| compound | case | method | remark | C$\bar{1}$3 Fermi contact hyperfine constant A$_{iso}$ of the most spin-polarized atom, charge state +1 [MHz] |
|---|---|---|---|---|
| O_i near the SiO$_{2}$/4H-SiC(11$\bar{2}$0) interface | 1.7 Å into the 4H-SiC from interface 2, bonded to 3 Si at charge +2, bonded to 1 C + 1 Si at charge -2 | HSE06 | one site in one model; the defect moves or rebonds away from this site; this method missed its lab check | 86.1 |